Calculated properties

| Crystal | Symmetry | System | Functional | Remark | Near-Fermi-level density of states (DOS, window half-width ≈ 0.4 eV) [states/eV per atom] | ΔE relative to the Cm configuration [meV atom⁻¹] |
|---|---|---|---|---|---|---|
| PtPdSe3S | P-1 | ordered, space group P-1, 42% unlike pairs | rev-vdW-DF2 | doubtful: it relaxed to a cell whose proportions differ from the given one's by over 8% | 0.256 | 1.716 |